Simulation summary

We ran GGA-PBEsol on AgAl2Cu (space group I-4m2, No. 119) and found that its room-temperature resistivity is 8.8 μΩ cm. We ran HSE on Cd2MgSSe2 (space group Immm, No. 71) and found that its calculated direct gap Eg,dir is 1.307 eV and its directionally averaged hole effective mass (harmonic mean) is 0.455 mₑ. When AlCu2S3ScSe (space group P1, No. 1) is calculated with HSE (remark: doubtful), the me* is 0.68 mₑ. When HfSn2O6 (space group P-31m) is calculated with rev-vdW-DF2, the volume is 12.2 Å3/atom.